r2SCAN predicts that monoclinic KSbB₂O₆ (Cc, monoclinic) has a band gap pressure coefficient of 128 meV/GPa, a calculated change in band gap per unit volumetric strain of -7.18 eV and a bulk modulus B of 55.9 GPa.
r2SCAN predicts that tetragonal CrRhPd₂ (P4/mmm, tetragonal) has a Cr 3d electron count per atom (filled states) of 4.8, a band center ε_3d − E_F of occupied Cr states of -2.06 eV, a Rh 4d electron count per atom (filled states) of 8.3, a band center ε_4d − E_F of occupied Rh states of -2.38 eV, a Pd 4d electron count per atom (filled states) of 9.2 and a band center ε_4d − E_F of occupied Pd states of -3.25 eV.
r2SCAN predicts that Ni3FeSe4 (P-43m) has a ħω_p of 2.83 eV, a Fermi velocity v_F (rms) of 3.40 ×10⁵ m/s, a resistivity–mean free path product (ρλ) of 21.6 ×10⁻¹⁶ Ω m² and a current spin polarisation P of 85 %.
r²SCAN+U gives GaCrSbO6 (P42nm) a Cr–O nearest-neighbor distance of 1.90 Å, a Ga–O nearest-neighbor distance of 1.96 Å and a Sb–O nearest-neighbor distance of 1.97 Å.